hydroxylated monoclinic HfO2(001), with 7.6 bridging OH per nm², surface Hf atom (bonded to 6 O, and to Cl of the adsorbate; 1.1 Å below the adsorbate-free surface's top heavy atom) beside the adsorbed product of the step O-H* + O-HfCl3* → (O)2HfCl2* + HCl (earlier: HfCl4 binds at O-H and loses Cl as HCl), coverage 0.95 per nm² | HSE06 ΔSCF on r²SCAN+rVV10 geometries (remark: its lab check passed, but had no case like this; the product may have lower forms; less sure for a transition metal in a compound) | Hf 4f7/2 relative binding energy (substrate line set to zero): 0.49 eV